First-principles data

At the PBEsol level, Pb2Sn2S3Se [Pm] shows a mean nearest-neighbour (NN) distance of lead for a coordination number of 6 of 2.973 Å.
At the PBEsol level, Cd3PbS6Sn2 [Pm, no. 6] shows a mean nearest-neighbour (NN) distance of lead for a coordination number of 6 of 2.921 Å and a mean nearest-neighbour (NN) distance of cadmium for a coordination number of 6 of 2.754 Å.
At the HSE06 level, PbS4Sn [P2_1/c, no. 14] shows a mean nearest-neighbour (NN) distance of lead for a coordination number of 6 of 2.992 Å and a mean nearest-neighbour (NN) distance of tin for a coordination number of 6 of 2.934 Å.
At the r2SCAN level, O3Pb2 [P2_1/c, no. 14] shows a mean nearest-neighbour (NN) distance of lead for a coordination number of 6 of 2.422 Å.